Calculated properties

reaction MoCp2Cl2(g) + 2 AlH3(N(CH3)3)(g) → Mo(s) + 2 AlCl(g) + 2 N(CH3)3(g) + 5/2 CH2CHCCH(g) + 3 H2(g)
functional: ωB97M-V with measured sublimation enthalpies
remark: this method missed its lab check
ΔH_rxn(298 K): 6.39 eV

reaction TiCl4(g) + 4 Si2H6(g) → TiSi2(s) + 2 SiCl2(g) + 4 H2(g) + 4 SiH4(g)
functional: ωB97M-V with measured sublimation enthalpies and rev-vdW-DF2's formation energy of the solid
remark: this method missed its lab check
ΔH_rxn(298 K): 0.62 eV

reaction of RuO4(g) with 4/3 SiH4(g) to give Ru(s), 4/3 SiO(g) and 8/3 H2O(g)
functional: CCSD(T) with measured sublimation enthalpies
ΔH_rxn(298 K): -6.31 eV

the reaction W(C6H6)2(g) + 6 H2(g) → W(s) + 6 C2H4(g)
functional: CCSD(T) with measured sublimation enthalpies
ΔH_rxn(298 K): -0.84 eV

reaction 5 Ti(N(CH3)2)4(g) + 3 SiH4(g) → Ti5Si3(s) + 20 CH3NCH2(g) + 16 H2(g)
functional: ωB97M(2) with measured sublimation enthalpies and rev-vdW-DF2's formation energy of the solid
remark: the same calculation in ωB97M-V missed its lab check
ΔH_rxn(298 K): 22.15 eV